Computed values

r²SCAN+rVV10+SOC predicts that the (100) facet of MgPdGa in Pnma, #62 (11.6 Å film) has a calculated E_gap of 0.00 eV.
DFT (PBEsol) predicts that the (11-20) surface of Ru2CoNi in P-6m2 (3.9 Å film) has a N(E) within ~0.2 eV of E_F of 1.506 states/eV per atom, a degree of spin polarisation around E_F of -9.76 % and a maximum atom-resolved spin moment of 1.724 μB.
DFT (PBEsol) gives Sb substituting for Pt in Sr3CuPtO6 in C2/c (1 in 4) (remark: not the ground state) a total spin moment m_s of the cell of 3 μB and a maximum atom-resolved spin moment of 0.488 μB.
r2SCAN meta-GGA predicts that MoFe3Co in P1, #1 (remark: doubtful) has a calculated E_gap of 0.00 eV.
HSEsol predicts that Pd5Au4Ag2 in P-1, #2 (remark: doubtful) has a N(E) within ~0.4 eV of E_F of 0.289 states/eV per atom.
r2SCAN meta-GGA gives the (101) facet of scheelite-type LuVO4 in I41/a, #88 (13.5 Å film) a CBM depth below vacuum of 3.22 eV.
GAM predicts that the point defect Pd(B) (site 2 of 4) in B3Si in Imma, #74 (1 in 24) (remark: doubtful: it includes the strain energy of another functional's geometry) has a substitution energy E_sub of 4.47 eV.
HSE06 hybrid DFT predicts that a neutral Ni vacancy in Ca2RhNiGe2 in P-4m2 (24-atom cell, from the pure elements) (remark: doubtful: it includes the strain energy of another functional's geometry) has a formation energy of 0.73 eV.